Calculated properties

gaseous silicon tetraiodide (SiI4), Si atom (bonded to 4 I), isolated molecule by r2SCAN+rVV10 => bond length Si-I 2.44 Å